the reaction H2O* → OH* + H* on Rh(111) precovered with 1.9 (EtCp) per nm², 1.57 nm² cell by rev-vdW-DF2 → O-H distance in the transition state (breaking bond) 1.53 Å, magnitude of the transition state's imaginary frequency (rigid slab) 528 cm-1, net Bader charge on the adsorbate in the transition state -0.32 e, zero-point correction to the forward barrier -0.16 eV
the reaction H2O* → OH* + H* on Al-terminated Ni2Al3(10-11) by rev-vdW-DF2 → O-H distance in the transition state (breaking bond) 1.28 Å, magnitude of the transition state's imaginary frequency (rigid slab) 1340 cm-1, net Bader charge on the adsorbate in the transition state -0.74 e, zero-point correction to the forward barrier -0.17 eV
surface reaction CH₃OH_ads → CH₃O_ads + H_ads on Mo(321) with 3.6 × 10¹⁴ cm⁻² of preadsorbed N(CH₃)₂, 1.11 nm² cell by rev-vdW-DF2 → O-H distance in the transition state (breaking bond) 1.16 Å, magnitude of the transition state's imaginary frequency (rigid slab) 957 cm-1, net Bader charge on the adsorbate in the transition state -0.37 e, zero-point correction to the forward barrier -0.16 eV